First-principles data

compound & space group & system & theory & remark & result & observed \\
\hline
RbPBr6 & C2/m & -1.5% biaxial strain in the (001) plane & TPSSh & - & calculated band-gap energy 1.38 eV & - \\
In$_2$Ir$_2$YMg & P$\bar{3}$m1, #164 & - & PBEsol & - & mean atomic volume 19.3 Å³ per atom & - \\
rutile SnO$_2$ & P4$_2$/mnm, #136 & uniaxial [001] strain of +3.6%, laterally clamped & r²SCAN & - & mean nearest-neighbor separation 2.070 Å; minimum first-shell distance around O 2.070 Å; longest O bond length in the first coordination shell 2.110 Å & - \\
In4PAs2Sb & P-4m2 & - & GFN1-xTB (tight binding) & without LO-TO splitting & maximum zone-center phonon frequency (no LO-TO splitting) 326 cm-1 & - \\
InSc$_5$N$_6$ & P2/m, #10 & - & HSE06 & - & calculated E$_g$^dir 1.566 eV; hole effective mass (harmonic mean over directions) 0.477 m_e & - \\
KCN & Pnma, #62 & - & LDA & doubtful: it includes the strain energy of another functional's geometry & formation enthalpy -0.16 eV per atom & KCN (Fm-3m): formation enthalpy -0.3888 eV/atom (298 K) \\
IrNbTa$_2$ & Fm$\bar{3}$m, #225 & - & r²SCAN & - & DOS within ~0.2 eV of E$_F$ 0.376 states/eV per atom; average v$_F$ 3.447 10⁵ m/s; orientationally averaged unscreened plasma frequency 3.430 eV; orientationally averaged ρλ figure of merit 23.61 10⁻¹⁶ Ω m² & - \\
InAlS2 & P-1 & - & sX-LDA & - & calculated E$_g$^dir 0.983 eV & - \\
AgCu$_3$Ba$_2$O$_4$ & C2/m, #12 & - & PBEsol & - & incompressibility 73 GPa & - \\
Zr$_3$MgN$_4$ & I4/mmm, #139 & - & LDA & - & formation enthalpy -2.01 eV per atom & - \\
AuKBaF6 & C2, No. 5 & on the lattice of BaAgAuF6 & HSE03 & doubtful: this method may have relaxed the cell to another structure than the given one & calculated E$_g$^dir 3.288 eV & - \\
V6AgNi & Pm-3 & - & PBEsol & - & lowest zone-center optical phonon frequency (negative if imaginary) 121.7 cm-1 & - \\